Computed values

CrIrTe (#63), +1.2% shear deformation between [010] and [001] / HSE06+D3(BJ) / density of states N(E) averaged over approximately EF ± 0.2 eV: 0.224 states/eV per atom / strain energy: 0.472 meV/atom / τ: 0.713 GPa
CoPdSn2 (P-3m1) / PET-OMat-S (machine-learned potential) / wavenumber of the lowest-lying optical phonon at the Brillouin zone centre (negative if imaginary): 135.3 cm-1
GdCo2IrPt2 (#74) / PBEsol / E_form: -0.37 eV atom⁻¹
BaSrAuSb (#216) / r2SCAN / directionally averaged hole effective mass (harmonic mean): 0.212 m0 / GH: 19.32 GPa / aggregate Young's modulus Y (VRH): 49.44 GPa / stiffness matrix element C11: 76.90 GPa / stiffness matrix element C12: 17.55 GPa